First-principles data

Formula	Case	Theory	Remark	on-site spring constant k_min of tantalum in the most compliant direction [eV/Å²]	Middle eigenvalue of the on-site force-constant matrix of Ta [eV/Å²]	on-site spring constant k_max of tantalum in the direction of greatest stiffness [eV/Å²]
zinc-blende BP	Taᵢ center, charge state +1	DFT-HSE06	from a small supercell, whose images affect the defect strongly	33.9	33.9	50.9
4H-SiC	Ta(C) center, 4H polytype, C k site, charge state +2, 1 unpaired electron, Ta relaxed off-site	DFT-PBEsol	from a small supercell, whose images affect the defect strongly	14.8	22.0	33.7